a C dangling bond (backed by three Si) near the interface of SiO2 on the polar faces of 4H-SiC, 0.8 Å into the 4H-SiC from interface 2, the C face, (000-1), of 4H-SiC against SiO2, total charge 0, reaction: C-H + HCl → C-Cl + H2 by r2SCAN+rVV10 (remark: one path at one site in one model; an end point may not be fully relaxed; not checked against measurements) => transition-state energy relative to the isolated neutral passivated site and gas-phase HCl 5.97 eV, energy of the separated products relative to the separated reactants 1.75 eV